Cu (Fm3̄m), atomic silicon adsorbed on the (111) surface, step-bound Si* with 1 Cu(foot), 2 Cu(edge) and 2 Cu(terrace) as bonded neighbors, 1 Si* per 7.6 Å of close-packed B step (triangular microfacet), unreconstructed vicinal (332), 11.7 Å terraces / RPBE on rescaled PBEsol geometries (remark: not checked against measurements) / E − E(most stable terrace site) -0.75 eV